Computed values

At the DFT-PBEsol level, SrAl2HfO6 (P4/mmm) (at 2 GPa) shows a calculated Eg (direct) of 2.786 eV.